First-principles data

Mg2CdHgSe4 (#82) by DFT-HSE06 → maximum phonon frequency at Γ (simulation cell) 287.3 cm-1, alloy formation enthalpy from the I-42d parent compounds MgHgSe2 and MgCdSe2 0.275 meV atom⁻¹
AgCuTl2S4 (#82) by PET-OMAD-S (machine-learned potential) → E_form -0.20 eV atom⁻¹
CaZnSn (P63mc), at 0.5 GPa by DFT-PBEsol (remark: without LO-TO splitting) → highest phonon wavenumber at q = 0 (without LO–TO splitting) 226 cm-1
Ta2W2Co (#139) by PET-OMat-S (machine-learned potential) (remark: not the ground state; without LO-TO splitting) → highest phonon wavenumber at q = 0 (without LO–TO splitting) 202 cm-1
In2Ga4AlP7 (#44), -2% uniaxial strain along [100] by DFT-PBEsol (remark: without LO-TO splitting) → highest phonon wavenumber at q = 0 (without LO–TO splitting) 450 cm-1
IrRu (#221) by MACE-MPA-0 (machine-learned potential) → E_form 0.59 eV atom⁻¹
SrCaAu2Ga2 (#164), +1.5% uniaxial strain along [1-100], other dimensions held by DFT-PBEsol (remark: without LO-TO splitting) → highest phonon wavenumber at q = 0 (without LO–TO splitting) 206 cm-1
RbLiI2 (#71) by r2SCAN+D3(BJ)-ATM (remark: doubtful) → hole conductivity effective mass (directional harmonic mean) 0.967 m₀
Mo2CuRuNi2Ga2 (C222) by DFT-r2SCAN (remark: without LO-TO splitting) → highest phonon wavenumber at q = 0 (without LO–TO splitting) 281 cm-1
Y3ZrO (#221) by DFT-r2SCAN → electron-phonon resistivity at 300 K 52.2 μΩ·cm
W2RuN (#187) by DFT-HSE06 → bulk modulus 373 GPa
MgHgZn3S3Te2 (Cm) by DFT-PBEsol (remark: without LO-TO splitting) → highest phonon wavenumber at q = 0 (without LO–TO splitting) 340 cm-1
Cu3PSe4 (#215), +1% biaxial strain in the (001) plane by MGGAC → N(E) within ~0.2 eV of EF 0.275 states/eV per atom
Be2Cd2Se3Te (Pm) by SG4 → effective mass of electrons 0.12 m₀
Li2ScBiTe4 (#10) by DFT-HSE06 → lowest zone-center optical phonon frequency (negative if imaginary) 35.67 cm-1
CuPt-type InAlP2, -3% biaxial strain in the (0001) plane by DFT-PBEsol → E(ε) − E(0) 21.45 meV atom⁻¹, average of the two in-plane principal stresses (tension taken as positive) -5.167 GPa
rock-salt NbC (Fm-3m), +2% biaxial strain in the (110) plane by DFT-HSE06 → N(E) within ~0.2 eV of EF 0.304 states/eV per atom, average vF 9.704 10⁵ m/s, average of the two in-plane principal stresses (tension taken as positive) 12.42 GPa
PdO2 (P-3m1) by LDA+U (remark: doubtful: it relaxed to a cell whose proportions differ from the given one's by over 8%) → elastic constant C44 39.97 GPa, Poisson's ratio from the Hill-averaged bulk and shear moduli 0.257
Ta2Nb2CN (#156), -2% biaxial strain in the (0001) plane by optB86b-vdW → N(E) within ~0.2 eV of EF 0.408 states/eV per atom, E(ε) − E(0) 16.30 meV atom⁻¹, average of the two in-plane principal stresses (tension taken as positive) -9.642 GPa
Sr3Sc2O5S (#123), +0.75% biaxial strain in the (001) plane by DFT-PBEsol → volume per atom 16.0 Å^3/atom
Mg3HgS4 (#215) by PBEsol+D4 → elastic constant C44 25.68 GPa, Poisson's ratio from the Hill-averaged bulk and shear moduli 0.372, polycrystalline longitudinal elastic wave velocity vl 4.764 km s⁻¹, transverse sound velocity vt of the polycrystalline aggregate 2.147 km s⁻¹, Debye temperature from elastic constants 254.3 K
ZrNbMoN3 (#182) by DFT-PBEsol → N(E) within ~0.4 eV of EF 0.308 states/eV per atom, G_VRH 179.6 GPa, E_Hill 452.5 GPa, elastic constant C11 463.8 GPa, elastic constant C12 241.5 GPa, elastic constant C13 175.9 GPa
RbMgAgTe2 (#119) by PET-OMat-S (machine-learned potential) → lowest zone-center optical phonon frequency (negative if imaginary) 41.85 cm-1
Ti4GeC2S (P-6m2) by DFT (LDA) → E_form -1.18 eV atom⁻¹
LiCu3O2 (#3) by DFT-PBEsol (remark: doubtful) → ε∞ (isotropic average) 7.444, n_avg (long-wavelength limit, mean over directions) 2.728
ZnCu3 (#225) by DFT-PBEsol → lowest zone-center optical phonon frequency (negative if imaginary) 164.8 cm-1
TiGe3C4 (P3m1) by DFT-r2SCAN → density 5.315 g/cm3, average distance from each atom to its closest neighbor 1.987 Å, a-axis lattice constant 3.249 Å, c lattice constant 10.72 Å, average Ge-site bond length (4 nearest neighbors) 1.986 Å
AuInSb2 (#25) by DFT-PBEsol → N(E) within ~0.2 eV of EF 0.463 states/eV per atom, average vF 8.245 10⁵ m/s, direction-averaged Drude plasma frequency 7.582 eV, product of resistivity and electron mean free path, averaged over directions 9.863 10⁻¹⁶ Ω m²
MgLaPtAu (#160) by DFT-HSE06 → calculated energy gap 0.00 eV
ScPtBi (F-43m) by PET-OMAD-S (machine-learned potential) → polycrystalline longitudinal elastic wave velocity vl 3.869 km s⁻¹, transverse sound velocity vt of the polycrystalline aggregate 2.058 km s⁻¹, Debye temperature from elastic constants 243.4 K
La2AgCd3 (#187), at 1.5 GPa by DFT-HSE06 (remark: without LO-TO splitting) → highest phonon wavenumber at q = 0 (without LO–TO splitting) 138 cm-1
WRh2Ni (#139) by DFT-PBEsol (remark: without LO-TO splitting) → highest phonon wavenumber at q = 0 (without LO–TO splitting) 235 cm-1